Ti2Co2Pd (P4/mbm), (101) surface, 9.3 Å film | MACE-MPA-0 (machine-learned potential) | specific surface energy: 2.2 J/m²
LaPtGa2Al (Imm2), (100) surface, 12.8 Å film | r2SCAN | specific surface energy: 1.3 J/m²